Computed values

HSE06 predicts that Co4PtAl5 [P4/mmm] has a theoretical band gap of 0.0 eV.
AM05 predicts that TaTi2SiC4 [P3m1] (-1.5% biaxial strain in the (10-10) plane) has a theoretical band gap of 0.0 eV.
PBEsol predicts that CoAuSn2 [P-3m1] has a theoretical band gap of 0.0 eV.
PBEsol predicts that TiSn3O8 [Immm] has a theoretical band gap of 1.8 eV.